crystal  space group  case  functional  ionisation energy [eV]
Sb2Ge3O9  -  Si substituting for Ge in a sheet, 1 in 6  HSE06@PBE  7.40
trigonal Al3BiAsSb (11-20) surface  P3m1  thickness t = 4.3 Å  HSE06  5.54